Simulation summary

| Compound | Symmetry | Case | Theory | Remark | Result |
|---|---|---|---|---|---|
| ZrPd2Sb | P63/mmc | on the lattice of ZrNi2Sb | DFT (PBEsol) | - | density of states within about 0.2 eV of the Fermi energy 0.536 states/eV per atom; Voigt–Reuss–Hill shear modulus 80.51 GPa; aggregate Young's modulus Y (VRH) 223.0 GPa; elastic constant C11 463.8 GPa; elastic constant C12 337.7 GPa; elastic constant C13 234.5 GPa |
| CaTiIrAl | F-43m, #216 | - | r2SCAN meta-GGA | - | bulk modulus B_0 131 GPa |
| Sc3Y2Ga2N7 | R3m | +2.4% biaxial strain in the (0001) plane | SevenNet-l3i5 (machine-learned potential) | - | total energy per atom referenced to zero strain 15.61 meV/atom; mean in-plane stress (negative in compression) 8.451 GPa |
| Ti4WCu3 | P4/mmm, #123 | - | MACE-MPA-0 (machine-learned potential) | - | Voigt–Reuss–Hill shear modulus 45.75 GPa; aggregate Young's modulus Y (VRH) 122.3 GPa; elastic constant C11 168.0 GPa; elastic constant C12 119.2 GPa; elastic constant C13 103.8 GPa; elastic constant C33 141.7 GPa |
| CrPt6Al | P4/mmm, #123 | - | OFR2 | doubtful: it includes the strain energy of another functional's geometry | ΔE_f -0.47 eV atom⁻¹ |
| C8H20AuF6N4P | C2/m, #12 | at a pressure of 2 GPa | HSE06+D3 | doubtful | harmonic mean of the directional hole effective masses 3.007 m_e |
| Pt2Al3 | P-3m1 | +2.4% uniaxial strain along [0001], other dimensions held | PET-OMat-S (machine-learned potential) | - | total energy per atom referenced to zero strain 7.353 meV/atom; σ (uniaxial, tension positive) 5.825 GPa |
| K2AgAuS2 | C2/m | - | HSE06 hybrid DFT | - | ΔE_f -0.79 eV atom⁻¹ |